C<sub>6</sub>H<sub>6</sub>BrN (P2<sub>1</sub>/m) by r2SCAN+D3(BJ) -> longest distance from N to its first shell of neighbours 1.339 Å
Pb<sub>3</sub>CdSe<sub>4</sub> (I4/mmm) by TM -> formation energy -0.52 eV/atom
CoPt<sub>3</sub> (Cmmm) by optPBE-vdW -> density of states within about 0.2 eV of the Fermi level 1.291 states/eV per atom, mean Fermi velocity 3.346 10⁵ m/s, spin polarisation near the Fermi level -46.58 %, largest spin moment on one atom 1.954 μB, orbital moment of the most magnetic element 0.069 μB [experiment: CoPt3 (L1_2 ordered, Pm-3m): ordered moment 1.64 μB (for Co, bulk, chemically ordered, polarized neutron scattering)]
Ti6PtIn (Pm-3), at 6 GPa by PBEsol+DMFT -> largest lasting moment of a d shell in the paramagnet 0.221 μB, largest instantaneous moment of a d shell 1.659 μB, mass enhancement of the quasiparticles 1.221
CoAu<sub>2</sub>SnIn (P3m1), spins ferromagnetic by RPA@PBEsol (remark: doubtful: it includes the strain energy of another functional's geometry) -> formation energy 0.00 eV/atom
CdGa<sub>2</sub> (I4/mmm) by DFT-PBEsol -> formation energy 0.05 eV/atom
NbMn2S6 (C2/m) by r2SCAN+rVV10 -> lowest optical phonon at the zone centre (negative if imaginary) 59.39 cm⁻¹
TiMnRh2 (P4/mmm), on the lattice of TiMnCo2 by DFT (r2SCAN) -> magnetic moment 1.18 μB/atom
germanium ditelluride (GeTe<sub>2</sub>) (Pa-3) by PET-OMat-S (machine-learned potential) -> longitudinal speed of sound in a polycrystal 2.747 km/s, transverse speed of sound in a polycrystal 1.258 km/s, elastic Debye temperature 133.7 K
Li2SiWO6 (R-3), R-3 order with 100% unlike pairs by MACE-MPA-0 (machine-learned potential) -> bulk modulus 55 GPa
NpAsTe (P4/nmm) by DFT (LDA) -> magnetic moment 1.18 μB/atom
TiSb2O6F2 (P-3m1) by SevenNet-0+D3(BJ) (machine-learned potential) (remark: doubtful: it relaxed to a cell whose proportions differ from the given one's by over 8%) -> formation energy -1.81 eV/atom